First-principles data

K2LuCO7P (space group P2_1/m) by r2SCAN meta-GGA → n(C 2p) per atom summed over filled states 1.4, occupied C 2p band center relative to the valence band maximum -5.48 eV, n(P 3p) per atom summed over filled states 1.1, occupied P 3p band center relative to the valence band maximum -5.32 eV, n(O 2p) per atom summed over filled states 4.9, occupied O 2p band center relative to the valence band maximum -2.85 eV